Calculated properties

Task: estimate the one-shot HSE06 on r²SCAN+rVV10 orbitals and geometries result for a free-standing (100) film of 6 cation layers cut from polar orthorhombic (Pca21) HfO2 (polar axis c, bare) (remark: this method missed its lab check; the k-mesh can miss a band edge).
Answer: ionisation energy I from bulk Ev (mean of top and bottom faces) 8.79 eV

Q: What does detailed balance with unit sticking on r²SCAN+rVV10//rev-vdW-DF2 give for Zn(N(CH3)2)(C2H5) adsorbed on Mo(110) (remark: the same calculation in rev-vdW-DF2 missed its lab check on binding energies)?
A: The log10(kd/s⁻¹) for desorption at 200 °C is -13.7, the log10(kd/s⁻¹) for desorption at 300 °C is -8.3 and the log10(kd/s⁻¹) for desorption at 400 °C is -4.6.

Task: estimate the RPBE//rev-vdW-DF2 result for the loss of one F atom from adsorbed SiF(CH₃)₃ to the Ru(0001) surface, leaving Si(CH₃)₃* and F* (remark: a lower path, on which other bonds change too, may exist; only an estimate, as no saddle converged; the reactant is unbound in this method, so this means little).
Answer: activation energy from the adsorbed reactant 1.75 eV

Task: estimate the HSE06 result for a near-interface Si dangling bond with three C back-bonds at SiO₂/4H-SiC(11-20) (0.8 Å into the 4H-SiC from interface 1) (remark: one site in one model).
Answer: net spin magnetic moment in charge state 0 1 μ_B, nearest-neighbor distance of the Si atom, to C, charge state 0 1.823 angstrom, IAO charge of the Si atom, charge state 0 0.81 e and maximum Hirshfeld spin moment on a single atom (Si), charge state 0 0.56 μ_B

Q: What does r²SCAN give for W incorporated on the Ga sublattice in β-gallium oxide (C2/m) (charge +3, on the Ga site with 6 O at 1.94 to 2.07 Å)?
A: The 2-atom average QTAIM charge for the lower-valued of 2 kinds of O site 1.9 Å from the defect centre is -1.22 e, the mean net Bader charge of 2 oxygen atoms located 1.9 Å from the center of the defect (algebraically higher of 2 site types there) is -1.15 e, the average partial charge from Bader analysis of 2 oxygen atoms 2.0 Å away from the defect center is -1.27 e, the average partial charge from Bader analysis of 4 gallium atoms 3.2 Å away from the defect center is 1.99 e, the Bader charge of one O atom 3.4 Å from the defect center is -1.28 e and the average partial charge from Bader analysis of 4 gallium atoms 3.4 Å away from the defect center is 1.92 e.

Q: What does PBE0-D3(BJ) give for the gas-phase reaction MoCl5 + H2O → MoCl4(OH) + HCl (remark: not checked against measurements)?
A: The ΔH_rxn at 298 K is 1.1 kJ mol⁻¹ and the ΔS(298 K, 1 bar) for the reaction is 11 J/(mol K).

Q: What does HSE06//r²SCAN+rVV10 give for an InP(110) slab with 2.0 HBr per nm² adsorbed on its originally bare surface (1.47 nm² cell) (remark: r2SCAN+rVV10 missed its lab check on level shifts)?
A: The shift of the vacuum level from the unmodified surface, relative to the potential deep in the slab is 0.75 eV.

Q: What does HISS give for oxygen vacancy, low-density amorphous InGaZnO₄, 5.53 g/cc (168-atom sample no. 1, Fermi level at the conduction band minimum, against ½O2) (remark: a learned potential made the glass; not checked against measurements)?
A: The combined formation (lowest) and long-range migration energy, E_f + Eb, in the +2 charge state is 4.99 eV.

Q: What does rev-vdW-DF2 give for adsorbed SiHCl₃ on Si-terminated CoSi₂(111)?
A: The change in zero-point vibrational energy (ZPVE) upon adsorption is 0.02 eV, the Bader charge on the adsorbate (net) is -0.04 e, the work function change upon adsorption at one adsorbate per 1.12 nm² is -0.34 eV and the wavenumber of the stiffest harmonic adsorbate mode is 2235 cm⁻¹.

Task: estimate the r²SCAN+rVV10 result for a C atom (in C7H7O; bonded to 3 C) of reacted benzaldehyde (turned into C7H7O (with H from the slab, on Si)) on H-covered Si(100)-p(2×1) with all dimers doubly occupied (one H per dimer Si) (coverage 0.85 per nm²) (remark: other products may be lower).
Answer: lower end of the C–C bond-length range 1.39 angstrom, maximum C–C bond length 1.50 angstrom and height z (z = 0 at the top heavy atom of the adsorbate-free surface) 2.8 angstrom

Task: estimate the HSE06 (partly with r²SCAN force constants) + T-matrix and Boltzmann transport result for Ge on In's site in zinc-blende InAs (F-43m) (charge +1, no free-carrier scattering) (remark: the same calculation in r2SCAN missed its lab check on dopants that give free carriers; the defect's scattering is probably a little low).
Answer: lattice thermal conductivity κL (300 K, 1e17 defects/cm³) 27.2 W/m-K, lattice thermal conductivity at room temperature for a defect concentration of 1 × 10¹⁸ cm⁻³ 27.2 W/m-K, κph (T = 300 K, n_def = 1 × 10¹⁹ cm⁻³) 26.3 W/m-K, kph (300 K, defect conc. 1e20 cm⁻³) 21.6 W/m-K and lattice thermal conductivity κL (300 K, 1e21 defects/cm³) 12.0 W/m-K

Task: estimate the HSE06 on r²SCAN geometries result for an O atom (neighbours Zn at 1.90 Å (which has 4 O), Zn at 1.92 Å (3 O), Zn at 2.13 Å (5 O), Zn at 2.16 Å (5 O); 3.42 Å from the defect) at an O vacancy (charge +1; the missing O was bonded to 1 In and 3 Zn; nearest metals Zn at 1.8 Å, Zn at 2.0 Å, Zn at 2.4 Å, In at 2.6 Å and Zn at 3.1 Å) in non-crystalline In-Zn oxide of metal composition In:Zn = 1:3 (remark: not checked against measurements; a learned potential made the glass; it may ionize in a larger cell; this form is never the stable one in HSE06).
Answer: contact hyperfine parameter for O-17 -20.6 MHz, ¹⁷O hyperfine principal value (smallest in magnitude) -14.1 MHz, ¹⁷O hyperfine coupling Ayy (intermediate-magnitude principal value) -14.4 MHz and ¹⁷O hyperfine coupling Azz (largest-magnitude principal value) -33.4 MHz

Task: estimate the r²SCAN result for interstitial Ni in dinickel silicide (Ni₂Si) (Pnma) (remark: a host atom left its site as it relaxed; may depend on the cell's size; another form has nearly the same energy).
Answer: defect relaxation volume (192-site supercell) 17.8 Å3, minimum interatomic distance between the defect atom and Si 2.15 angstrom and Q_Bader(Ni), defect atom -0.50 e

Q: What does r²SCAN give for diffusion of the Si vacancy along the coincidence interface of tetragonal MoSi2(110) with N-terminated TiN(111) (matched at 4:9 surface cells, rotated by 0.1°, TiN strained by 0.9% and 0.6%) (remark: this method missed its lab check; an idealized interface)?
A: The energy barrier to migration along [-111] is 1.14 eV, the migration barrier in the plane, perpendicular to [-111] is 1.14 eV, the minimum migration barrier over directions, relative to the bulk value is 0.56 eV and the migration barrier in the easiest direction minus the bulk's, plus the segregation energy is -1.14 eV.

Q: What does PBEsol + Landauer transport give for ruthenium impurity at the Σ5 (210)[001] symmetric tilt boundary in fcc rhodium (substituting for Rh, 6.19 solute atoms per nm²) (remark: the same calculation in r2SCAN missed its lab check on pure metals' clean boundaries; may not be converged)?
A: The increase in resistance-area product over the clean boundary is 0.125 fΩ m², the area-normalized resistance is 0.442 fΩ m², the R̄ is 50.9 % and the specific Landauer conductance (per unit area) is 1.150 ×10¹⁵ S/m².

Task: estimate the r²SCAN on r²SCAN+rVV10 geometries result for a free-standing (10-10) film of 8 cation layers cut from α (corundum, R-3c) Al2O3 (indexed on a 4.8 × 4.8 × 13.0 Å cell, 2×1 cell, bare, doped with 2 Mg for Al and 1 O vacancy per 123 Å² cell, dopants in the outermost cation layer) (remark: not checked against measurements).
Answer: solution energy (taking up rock-salt MgO and giving off corundum) 0.044 eV per Mg and change in vacuum-level offset upon doping (face nearer the dopants minus far face) -0.79 eV

Task: estimate the RPBE//rev-vdW-DF2 result for the reaction Ni(tmeda)Cl2(g) + 2 Al(C2H5)3(g) → Ni(s) + 2 Al(C2H5)2Cl(g) + tmeda(g) + C2H4(g) + C2H6(g) (tmeda: tetramethylethylenediamine) (remark: this method missed its lab check, putting depositions too far uphill).
Answer: electronic energy change of the reaction, ΔE -2.07 eV, Gibbs free energy of reaction at 200 °C and 1 bar partial pressure of each gas -3.73 eV, Gibbs free energy of reaction at 300 °C and 1 bar partial pressure of each gas -4.04 eV and Gibbs free energy of reaction at 400 °C and 1 bar partial pressure of each gas -4.35 eV

Task: estimate the r²SCAN result for Cl incorporated on the Sc sublattice in Al₂Sc (Fd-3m).
Answer: defect relaxation volume (192-site supercell) 6.6 Å3 and minimum interatomic distance between the defect atom and Sc 3.02 angstrom

Q: What does PBEsol give for indium-doped wurtzite Al₀.₆₇Sc₀.₃₃N (16.7% of cation sites) (stress-free, one quasi-random Al24Sc16In8N48 cell, uniform polarization reversal through the layered hexagonal structure) (remark: not checked against measurements)?
A: The switching barrier Eb is 95.5 meV per formula unit, the total energy change on polarization reversal with the dopant configuration frozen is 2.4 meV per formula unit and the spontaneous polarization Ps (half the switched charge along c) is 108.8 μC/cm².

Q: What does HSE06 give for polar orthorhombic (Pca21) ZrO2 with V on 12.5% of the cation sites and N on 6.25% of the anion sites (stress-free, one quasi-random Zr28V4O60N4 cell) (remark: not checked against measurements; the polar phase is strongly distorted; a more distorted form of the stress-free polar phase is lower)?
A: The ε∞ (mean) is 4.91.

Q: What does PBE0-D3(BJ)//ωB97X-D3(BJ) give for the gas-phase reaction WF6 + Si(OH)(CH3)(OSiH3)2 → W(OSi(CH3)(OSiH3)2)F5 + HF (second reactant: a molecular model of a silanol beside a methyl; surface modeled: a low-k organosilicate) (remark: not checked against measurements)?
A: The ΔrH(298 K) is -23.9 kJ mol⁻¹.

Q: What does rev-vdW-DF2//r²SCAN+rVV10 give for the reaction Y(HCOO)* + 2 F* → Y vacancy + YF2(HCOO)(g) at a top Y atom (originally bonded to 8 F) on (010) facet of YF₃ (1.66 nm² cell) (remark: not checked against measurements)?
A: The energy to desorb the etch product is 5.28 eV.

Task: estimate the ωB97M-V//r²SCAN+rVV10 result for the reaction La(CO)* + CO(g) → La(CO)2* at a top La atom (originally bonded to 9 F) on (0001) facet of LaF₃ (1.33 nm² cell) (remark: not checked against measurements; a state may be metastable).
Answer: ligand uptake energy (negative = exothermic) 2.58 eV

Task: estimate the r²SCAN-D4//PBE0-D3(BJ) result for the gas-phase reaction AlH2(N(CH3)2) → AlH(N(CH3)2) + H (remark: not checked against measurements).
Answer: ΔrH(298 K) 341.4 kJ mol⁻¹

Task: estimate the rev-vdW-DF2 result for iPrOH adsorbed on bare Ta(110) (coverage 0.81 per nm², reacted: split into C3H7O (on Ta) and H (on Ta), 1 O-H bond opened) (remark: the same calculation in r2SCAN+rVV10 missed its lab check; other products may be lower).
Answer: ΔE_ads, reactive, from the gas phase (exothermic < 0) -3.42 eV

Task: estimate the ωB97M-V//ωB97X-D3(BJ) result for the gas-phase dissociation WF5(OiPr)⁻ → WF5⁻ + OiPr (remark: not checked against measurements).
Answer: 0 K dissociation energy 4.06 eV

Task: estimate the r²SCAN+rVV10 result for a shorted capacitor of polar (Pca21) HfO2 (001) between Cu(111) electrodes (8 cation planes thick, fcc Cu strained to fit the film, abrupt single-domain model, polarization counted from cubic fluorite, planes counted from the interface that the polarization points away from) (remark: not checked against measurements; the electrode is strained by up to 5.3%).
Answer: DOS at the Fermi level in cation layer 1 0.052 per eV per cation, DOS at the Fermi level in cation layer 2 0.0025 per eV per cation, DOS at the Fermi level in cation layer 3 0.00017 per eV per cation, DOS at the Fermi level in cation layer 4 1.8e-05 per eV per cation, DOS at the Fermi level in cation layer 5 5.1e-05 per eV per cation and DOS at the Fermi level in cation layer 6 0.00056 per eV per cation

Task: estimate the HSE06 result for a vacancy on the O sublattice in monoclinic zirconia (P2₁/c) (charge +1, spin 1/2, on the O site with 3 Zr at a mean 2.09 Å, about C1 symmetry, nucleus: Zr with 6 O at 2.05 to 2.17 Å, 4.15 Å from the atom with the most spin) (remark: hardly checked against measurements for such a metal; much of the isotropic part may be the PAW potential's error; the isotropic part is numerically unsure by about 3 MHz; the orbital term is left out, and may be large; the isotropic part lacks core polarization).
Answer: zirconium-91 principal hyperfine coupling (smallest in magnitude) -41.8 MHz, intermediate-magnitude principal value of the ⁹¹Zr hyperfine tensor -46.8 MHz and ⁹¹Zr principal hyperfine coupling constant of largest magnitude -70.8 MHz

Task: estimate the ωB97M-V//ωB97X-D3(BJ) result for the gas-phase dissociation SiMe3(vinyl)⁺ → SiMe3⁺ + C2H3 (remark: not checked against measurements).
Answer: 0 K dissociation energy 1.32 eV

Q: What does r²SCAN give for an O atom (bonded to 1 In, 1 Ga and 1 Zn at 1.84 to 2.09 Å) in amorphous In-Ga-Zn oxide (In:Ga:Zn = 2:1:1) (defect-free, quenched sample 3) (remark: such values missed their lab check; a learned potential made the glass)?
A: The C_Q (e²qQ/h) of ¹⁷O is 5.70 MHz and the quadrupole asymmetry parameter η is 0.24.

Q: What does HSE06 (partly with r²SCAN force constants) + T-matrix and Boltzmann transport give for Mo incorporated on the B sublattice in cubic boron arsenide (charge +1, 2 unpaired electrons, no free-carrier scattering, 1e20 defects/cm³) (remark: the same calculation in r2SCAN missed its lab check on dopants that give free carriers; leaves out scattering by the defect's spin or reorientation; from a small supercell, whose images affect the defect strongly)?
A: The mean rate of pure mass-difference scattering of phonons by defects at 1.5 THz is 0.33 ns⁻¹, the mean rate of pure mass-difference scattering of phonons by defects at 2 THz is 1.3 ns⁻¹, the mean rate of pure mass-difference scattering of phonons by defects at 3 THz is 14 ns⁻¹, the mean rate of pure mass-difference scattering of phonons by defects at 4 THz is 93 ns⁻¹, the mean rate of pure mass-difference scattering of phonons by defects at 6 THz is 32 ns⁻¹ and the mean rate of pure mass-difference scattering of phonons by defects at 8 THz is 30 ns⁻¹.

Task: estimate the ωB97X-D3(BJ) result for the transition state of the gas-phase insertion WH2Cp2 + SiH2 → WH(SiH3)Cp2 (singlet path).
Answer: breaking W–H bond length 2.08 angstrom, W-H Mayer bond order (breaking bond) 0.30, W-Si distance (forming bond) 2.73 angstrom, W–Si Mayer bond order (forming bond) 0.70, Si-H distance (forming bond) 1.59 angstrom and Si–H Mayer bond order (forming bond) 0.67